Computed values

Formula	Symmetry	System	Functional	Remark	Result	observed
anatase (TiO2)	-	-	DFT-HSE06	-	computed lowest direct band-gap energy E_dir 3.966 eV	smallest direct gap 3.5 eV (anatase)
Hg2BeSSe2	P3m1	-	DFT-HSE06	-	computed lowest direct band-gap energy E_dir 0.454 eV; reciprocal of the direction-averaged inverse hole effective mass 0.183 m₀	-
tetragonal CaRhGeSi2	I4mm	cell parameters taken from SrRhGeSi2	DFT-PBEsol	-	300 K lattice-scattering resistivity in the basal plane 39.51 μΩ·cm; phonon-limited electrical resistivity ρ_c at 300 K 32.74 μΩ·cm; electron-phonon coupling parameter 0.598; 300 K electron mean free path 5.161 nm	-
monoclinic Pd5Pb	C2/m	-	DFT-PBEsol	-	formation energy -0.19 eV per atom	-
monoclinic MgCdZnTe3	P2	-	r²SCANh	-	computed energy band gap 1.66 eV	-
orthorhombic Ti2CuAl5	Cmmm	-	PET-MAD-S 1.6 (machine-learned potential)	-	Voigt–Reuss–Hill shear modulus 70.44 GPa; VRH Young's modulus 171.9 GPa; Voigt-Reuss-Hill Poisson ratio ν_VRH 0.220; isotropic aggregate V_P 6.900 km/s; isotropic aggregate V_S 4.134 km/s; Debye temperature derived from elastic moduli 554.4 K	-
rhombohedral Li2TiCl6	R-3	cell parameters taken from Li2HfCl6	DFT (LDA)	-	computed energy band gap 2.15 eV	-
cubic SrCaAlTaO6	F-43m	-	r²SCAN+D3(BJ)	-	ω_max(Γ) of the simulation cell 906.3 cm⁻¹	-
rhombohedral V2GaC	R3m	-	OFR2	-	mean density of states in a window of roughly ±0.2 eV centred on E_F 0.542 states/eV per atom; average v_F 3.150 10⁵ m/s	-
tetragonal PbGaAlO4	P4/nbm	-	DFT-r2SCAN	without LO-TO splitting	highest-frequency Γ mode without LO–TO splitting 787 cm⁻¹	-
monoclinic TlCu3SeS	C2/m	-	r²SCAN+SOC	doubtful: it includes the strain energy of another functional's geometry	energy of mixing ΔE_mix (reference states: TlCu3Se2 and TlCu3S2, both in space group C2/m) 5.242 meV atom⁻¹	-
Al3InS6	R3	-	evGW@r²SCAN	-	computed lowest direct band-gap energy E_dir 3.817 eV	-